Simulation summary

An O atom (bonded to 3 Hf at 2.09 to 2.34 Å and 1 In at 2.38 Å; 2.5 Å from the defect's centre; 0.5 Å into the amorphous HfO2 from the interface) at an O vacancy (charge +2; 2.0 Å into the amorphous HfO2 from the interface) in a stack of amorphous HfO$_2$ on an amorphous InGa$_3$Zn$_2$O$_8$ substrate was studied in HSE06 ΔSCF (remark: atoms' shifts narrowly missed their lab check; one small model of the interface), where its O 1s core-electron binding energy shift (ΔCEBE), zeroed at the interior average of the amorphous HfO$_2$ film without the defect equals 1.45 eV.

An O atom (neighbours Ga at 1.83 Å (which has 4 O), Ga at 1.93 Å (5 O), Ga at 1.99 Å (5 O); 2.71 Å from the defect) at an O vacancy (charge +2; the missing O was bonded to 1 In and 2 Ga; nearest metals In at 2.0 Å, Ga at 2.7 Å, Ga at 3.0 Å, Ga at 3.2 Å and Ga at 3.7 Å) in a-InGaZnO$_4$ at a low density of 4.75 g/cm³ (convolved with a 1 eV broadening function, energies calibrated on the observed peak of ZnO) was studied in LAK with a full core hole on r2SCAN geometries (remark: not checked against measurements; a learned potential made the glass; includes a lasting rearrangement of the glass), where its O K-edge XAS peak cross-section (1st of 4 peaks) equals 1.15 Mb, its O K-edge XAS intensity at the top of peak 2 of 4 (as a cross section) equals 0.73 Mb, its O K-edge XAS peak height (absolute cross section, 3rd of 4 peaks) equals 0.71 Mb and its O K-edge NEXAFS peak height (absolute cross section, 4th of 4 peaks) equals 0.42 Mb.

Within r2SCAN+rVV10, a w-AlN(0001) capacitor (Pt(111) electrodes, shorted, V = 0) (8 cation planes thick, fcc Pt strained to fit the film, abrupt single-domain model, with 2/3 N added for each outermost cation at its top interface, polarized away from the top interface, at the interface that the polarization points away from) (remark: not checked against measurements; an electrode reconstructed) is found to have an areal density of N-N bonds of 8.0 per nm², a shortest length of N-N bonds of 1.12 Å and a mean length of N-N bonds of 1.19 Å.

Be$_\text{Si}$–N$_\text{C}$ in 4H-SiC (ground-state structure at each charge state q) was studied in r2SCAN meta-GGA (remark: not checked against measurements), where its relaxation volume ΔV$_{rel}$ of the 0 charge state equals -3.9 Å3, its dE_f/dε for biaxial strain in the (001) plane, tension positive, q = 0 equals 133 meV/%, its dE_f/dε for uniaxial stress ∥ [100] (ε > 0 in tension, q = 0, min. over orientations) equals 17 meV/% and its strain derivative of the defect formation energy for uniaxial stress along [100] (tensile strain positive), charge state 0, maximum over defect orientations equals 72 meV/%.

Within rev-vdW-DF2, atomic H adsorbed on Al/Cu-terminated θ-CuAl2(101) is found to have a shortest H–Cu bond length between adsorbate and surface of 1.70 Å and a shortest H–Al bond length between adsorbate and surface of 1.74 Å.

A metal with a share of the trapped electrons at interstitial H (charge -1; with two electrons trapped on metals) in amorphous InGaZnO_x (In/Ga/Zn molar ratio 1/2/1) was studied in HSE06 ΔSCF on r2SCAN geometries (remark: not checked against measurements; a learned potential made the glass; without the cell's charged background, about 0.2 eV higher per unit of positive charge; some sites may ionize in a larger cell; most sites include a lasting rearrangement of the glass; most sites are probably less stable than at charge +1), where its ΔE$_B$(Ga 2p) relative to the Ga average in the defect-free film (mean of 17 sites where the atom is Ga) equals -0.51 eV, its lowest Ga 2p chemical shift from the mean gallium binding energy in the defect-free film (17 sites where the atom is gallium) equals -1.23 eV, its Ga 2p core-level binding energy shift relative to the Ga average in the defect-free film (maximum over 17 sites where the atom is Ga) equals 0.00 eV, its ΔE$_B$(In 3d) relative to the In average in the defect-free film (mean of 27 sites where the atom is In) equals -0.47 eV, its lowest In 3d chemical shift from the mean indium binding energy in the defect-free film (27 sites where the atom is indium) equals -1.04 eV and its In 3d core-level binding energy shift relative to the In average in the defect-free film (maximum over 27 sites where the atom is In) equals 0.34 eV.

Within rev-vdW-DF2, Al(CH$_3$)$_2$Cl on the Al-terminated (100) surface of RuAl precovered with 16.7 O/nm² (lateral cell area: 1.07 nm²) (remark: this method missed its lab check on clean surfaces; the surface itself rearranges; the layer rearranges into a lower form than its reference; it may split as it lands; the layer has a lower arrangement that the search missed) is found to have an E$_{ads}$ (negative if bound) of -2.61 eV.

Ru on Cd's site in zinc-blende CdTe [F-43m] (charge +2, atom: Te with 1 Ru at 2.55 Å and 3 Cd at 2.98 Å, 2.6 Å from the defect) was studied in HSE06 ΔSCF on r2SCAN geometries (remark: such values missed their lab check, which had only other elements), where its Te 3d XPS chemical shift relative to the defect-free host equals 0.97 eV.

Within r2SCAN+rVV10, a surface Mo atom (bonded to 10 Mo, and to 2 C and Co of the adsorbate; 0.2 Å above the adsorbate-free surface's top heavy atom) beside intact adsorbed dicobalt hexacarbonyl tert-butylacetylene on bare Mo(110) (coverage 0.65 per nm²) (remark: partly dissociated, with a bond stretched by over 18%) is found to have a shortest Mo-Mo bond distance of 2.70 Å, a longest Mo–Mo bond length of 3.21 Å, a shortest Mo(surface)–C(adsorbate) bond length of 2.34 Å, a Mo-C bond length to adsorbate (max) of 2.55 Å and a substrate–adsorbate bond distance d(Mo–Co) of 2.72 Å.

Within r2SCAN on HSE06 geometries, Cu$_\text{Zn}$–Si$_\text{Zn}$ in wurtzite ZnO (charge +2, spin 1/2, about C1 symmetry, nucleus: Zn with 4 O at 1.96 to 2.00 Å, 3.18 Å from the atom with the most spin) (remark: the isotropic part lacks core polarization) is found to have an isotropic hyperfine coupling constant of ⁶⁷Zn of 0.28 MHz and a b(⁶⁷Zn) (hyperfine convention A∥ = a + 2b) of 1.18 MHz.

Within HISS, Te on O's site in bixbyite In2O3 [Ia-3] (net spin 1 μB at charge +3 and 0 μB at charge +2, in a metastable form at charge +2) (remark: it has rearranged away from the named sites; one charge is never the lowest (negative U)) is found to have a mass-weighted atomic displacement between the relaxed +3 and +2 charge states of 5.40 amu^½ Å and a ΔR$_{max}$ between charge states +3 and +2 of 0.43 Å.

Within RPBE//rev-vdW-DF2, Ni–CH$_3$N(CH$_2$)CH$_2$CH(CH$_3$)O bond cleavage in adsorbed Ni(CH$_3$N(CH$_2$)CH$_2$CH(CH$_3$)O) on Ni(111), with both fragments staying adsorbed (remark: DFT didn't follow the whole path) is found to have an E$_a$ from the adsorbed reactant of 1.07 eV.

one C atom on free-standing monolayer h-BN, six-atom hole of one ring (in the landing configuration) was studied in RPBE-D3(0) on r2SCAN+rVV10 geometries, where its net spin moment equals 2 Bohr magnetons.

Within G0W0@ωB97X-D3(BJ)//ωB97X-D3(BJ), gaseous GeMe(OH)2 (name: dihydroxo(methyl)germanium) (remark: not checked against measurements) is found to have a binding energy of occupied level 1, counted from the highest, with levels of like energy grouped of 8.3 eV, a binding energy of occupied level 2, counted from the highest, with levels of like energy grouped of 11.3 eV, a binding energy of occupied level 3, counted from the highest, with levels of like energy grouped of 11.6 eV, a binding energy of occupied level 4, counted from the highest, with levels of like energy grouped of 12.1 eV, a binding energy of occupied level 5, counted from the highest, with levels of like energy grouped of 12.7 eV and a binding energy of occupied level 6, counted from the highest, with levels of like energy grouped of 13.1 eV.

Within harmonic transition-state theory on RPBE//rev-vdW-DF2, the elementary step Ir(acac)(CO)$_2$* → Ir(acac)(CO)* + CO* on the iridium (111) surface predosed with 11.2 Al per nm² (1.61 nm² cell, acac: acetylacetonate) (remark: the surface itself rearranges; a bond is so stretched that an adsorbate may be little more than its pieces; the layer rearranges into a higher form than its reference, and a lower one may exist; it may split as it lands; the search may have missed a lower arrangement of the layer; a lower path, on which other bonds change too, may exist; DFT didn't follow the whole path; may be too fast, as any rise to the separated fragments isn't counted) is found to have a log10(k$_1$/s⁻¹), forward step, T = 200 °C of 6.6, a log10(k$_1$/s⁻¹), forward step, T = 300 °C of 7.7 and a log10(k$_1$/s⁻¹), forward step, T = 400 °C of 8.5.

Within r2SCAN+rVV10 + transition-state theory with a kT/h prefactor, a threefold-coordinated Ge atom with one dangling bond and three O neighbours, near the interface between GeO$_2$ and Ge(001) (3.7 Å into the amorphous GeO2 from interface 2, total charge 0, reaction: Ge-H + NH3 → Ge-NH2 + H2) (remark: one path at one site in one model; the bonds that change differ from those named; more than one step, with one saddle converged; the products have a lower arrangement; not checked against measurements) is found to have a common logarithm of the zero-point-corrected back-reaction rate in s⁻¹ at 125 °C of -0.7 and a common logarithm of the zero-point-corrected back-reaction rate in s⁻¹ at 400 °C of 5.1.